Calculated properties

HSE06 gives Y3Tl (space group No. 221) (-0.75% (111) biaxial strain) a volume of 29 Å³ per atom.
rev-vdW-DF2 predicts that AuSi6F5 (space group No. 63) has a volume of 22 Å³ per atom.
mBEEF predicts that Sc4Sb2PS (space group No. 123) has a volume of 22 Å³ per atom.
GGA-PBEsol predicts that HfTi2Cr2N5 (space group No. 160) (+2.4% (0001) biaxial strain) has a volume of 10 Å³ per atom.